Task: estimate the r2SCAN result for Pd2CuGa intermetallic (I4/mmm).
Answer: net magnetization 0.00 μB/atom

Q: What does r2SCAN give for Th2PON (I-4m2)?
A: The average electron effective mass is 0.49 m₀.

Task: estimate the rev-vdW-DF2 result for hafnium bismuth hydride (Hf2BiH2) (P-3m1).
Answer: crystallographic density Dx 12.34 g cm⁻³, energy relative to the most stable decomposition products 169 meV atom⁻¹ and DOS at the Fermi level 0.59 per eV per atom

Q: What does r2SCAN+rVV10 give for mercury nickel bromide (HgNiBr4) (R-3m)?
A: The crystallographic density Dx is 6.14 g cm⁻³, the energy relative to the most stable decomposition products is 43 meV atom⁻¹ and the cohesion energy is 2.51 eV atom⁻¹.

Q: What does r2SCAN give for cadmium tin fluoride (CdSnF4) (Aem2)?
A: The V/N is 15.1 A^3/atom.

Q: What does r2SCAN give for barium indium nitride (Ba3In2N4) (Pnna)?
A: The V/N is 20.6 A^3/atom.

Task: estimate the r2SCAN, of the electrons alone, at long wavelengths result for calcium magnesium fluoride (CaMgF4) (Cmc21).
Answer: refr. index 1.440 and birefringence 0.025

Q: What does a calculation of effective masses (r2SCAN on HSE06's structure, without spin-orbit coupling) give for Ca3PbS4 (Pmmm)?
A: The mean hole effective mass mh* is 0.39 m₀, the conduction-band density of states effective mass is 0.808 m₀, the electron effective mass in the lightest direction is 0.425 m₀, the heaviest principal electron mass is 0.791 m₀, the energy separation to the next conduction band at the CBM is 1.45 eV and the density of states effective mass of holes mdh is 0.481 m₀.

Task: estimate the HSE06 result for Hg2Si2O5 (P1).
Answer: net magnetization 0.00 μB/atom

Q: What does HSE06 give for Rb2KBiF6 (C2/m)?
A: The E_form is -2.71 eV atom⁻¹.

Task: estimate the r2SCAN result for Heusler Ir2MnGa.
Answer: square root of the Fermi-surface average of v_F² 5.00 10⁵ m/s

Task: estimate the HSE06 result for rhombohedral perovskite cesium germanium triiodide.
Answer: net magnetization 0.00 μB/atom